r2SCAN gives a neutral Mg vacancy (V_Mg) (site 5 of 5) in Mg12AuIn3 (space group P4/mmm) (32-atom host supercell) (remark: doubtful) a density of states within about 0.4 eV of the Fermi energy of 0.418 states/eV per atom.